- Ga2BaB2O7(111) (Cmcm, orthorhombic), a half layer of O termination above GaB, O, O, a half layer of O and BO, from the bulk band edges: DFT-HSE06 ionization energy 8.60 eV
- Mg7Cu2O9(1-21) (P-1, triclinic), 2 O termination above Cu2Mg7O5, from the bulk band edges: DFT-r2SCAN ionization energy 4.44 eV
- HfCuTlSe3(010) (Cmcm, orthorhombic), a half layer of Tl termination above 2 Se, from the bulk band edges: DFT-HSE06 ionization energy 4.24 eV
- InGa3N4 (Cm), (11-1) surface, ending in Ga2N2 over InGaN2, from the bulk band edges: DFT-HSE06 ionization energy 6.39 eV
- Gd2S3-type yttrium sesquioxide(100), O termination above 2 O, from the bulk band edges: DFT-r2SCAN ionization energy 6.40 eV
- cotunnite-type PbBr2 (Pnma), (001) surface, ending in Br over Pb, from the bulk band edges: DFT-HSE06 ionization energy 7.00 eV
- MnPSe3 (manganese selenophosphate) (R-3, rhombohedral), (0001) surface, 3 Se termination above P, from the bulk band edges: r2SCAN+rVV10 ionization energy 5.71 eV
- NiCs3F7(210) (P4/mbm, tetragonal), 2 F termination above Cs, F, Cs, Ni (out of CsNiF), F and F, from the bulk band edges: DFT-HSE06 ionization energy 7.08 eV
- Y6ZnGe2S14 (P3), (10-10) surface, ending in S over S and Y, from the bulk band edges: DFT-r2SCAN ionization energy 6.19 eV
- TiSn7O16 (Immm), (110) surface, ending in 4 O over 4 Sn, from the bulk band edges: DFT-HSE06 ionization energy 9.26 eV
- YCuZnAs2 (P3m1), (10-12) surface, ending in As over Zn, from the bulk band edges: DFT-HSE06 ionization energy 4.30 eV
- C18H20Cu2I2N2O4S2(1-11) (P-1, triclinic), a half layer of H2I2 termination above H, from the bulk band edges: DFT-HSE06 ionization energy 5.42 eV
- Y2CuS2O14Te2(011) (P-1, triclinic), a half layer of O termination above a half layer of S2O2, O, a half layer of O and Y, from the bulk band edges: DFT-r2SCAN ionization energy 8.64 eV
- K2S3 (dipotassium trisulfide) (Cmc2_1, orthorhombic), (010) surface, S termination above 2 S, from the bulk band edges: r2SCAN+rVV10 ionization energy 4.84 eV
- IrSb2 (P21/c), (001) surface, ending in Sb over Sb and Ir, from the bulk band edges: DFT-HSE06 ionization energy 4.78 eV
- kutnahorite (CaMnC2O6), (0001) surface, a half layer of Ca termination above CO3, from the bulk band edges: DFT-HSE06 ionization energy 5.83 eV
- Fe(IO3)3 (P63), (11-20) surface, ending in half a plane of Fe over O, from the bulk band edges: DFT-r2SCAN ionization energy 7.51 eV
- AlNa3P2(121) (Ibam, orthorhombic), Na termination above Na and NaAl, from the bulk band edges: DFT-r2SCAN ionization energy 3.32 eV
- Ti3HfO8(010) (P-1, triclinic), O termination above O, O, O and Hf, from the bulk band edges: DFT-r2SCAN ionization energy 7.65 eV
- Pt2SrS4(100) (P2_1/m, monoclinic), S termination above S and 2 Pt, from the bulk band edges: DFT-r2SCAN ionization energy 6.00 eV
- CsCu2Br3 (Cmcm), (131) surface, ending in Cu over Br, from the bulk band edges: DFT-HSE06 ionization energy 5.65 eV
- In2SiS3(100) (P-1, triclinic), In termination above S, from the bulk band edges: DFT-HSE06 ionization energy 4.99 eV
- Ba6Si2O(001) (P2_1/c, monoclinic), 2 Ba termination above Ba, from the bulk band edges: DFT-HSE06 ionization energy 2.40 eV
- AlScN2(010) (Pmc2_1, orthorhombic), ScN termination above Al, from the bulk band edges: DFT-HSE06 ionization energy 4.34 eV